Simulation summary

Calculations on the band of the symmetric Si-H stretch of SiH2 bonded to two O (one mode per cell) at the reacting site after the step O-SiH2(NEt2)* + H2O → O-SiH2(OH)* + HNEt2 (earlier: SiH2(NEt2)2 binds at O-H and loses NEt2 as HNEt2) on a-InGaZnO<sub>4</sub> surface at a coverage of 6.9 OH/nm² (supercell cross-section 1.2 nm²) with PBEsol (remark: one small patch, and a learned potential made the glass; the product may have lower forms) yield a mean bond length ⟨r⟩ of the stretching bonds of 1.510 Å.